DFT results

Calculations on InAlAs₂(001) with a Rh₂P overlayer with r2SCAN meta-GGA yield an interfacial energy σ of 1.10 J/m^2. Calculations on 4H-SiC(000-1) with a BaGe overlayer with r2SCAN meta-GGA yield an interfacial energy σ of 1.52 J/m^2.